Compound & Case & Functional & Effective coordination number of Si & Mean bond length of Si [Å] & Effective coordination number of Zr & Mean bond length of Zr [Å] & Effective coordination number of Hf & Mean bond length of Hf [Å] \\
\hline
monoclinic Hf0.25Zr0.75O2, space group P21/c, with Si substituted on 3.12% of the cation sublattice & unstressed, disorder represented by a single Zr24Hf7SiO64 quasirandom cell & r²SCAN+rVV10 & 4.0 & 1.671 & 6.6 & 2.136 & 6.6 & 2.125 \\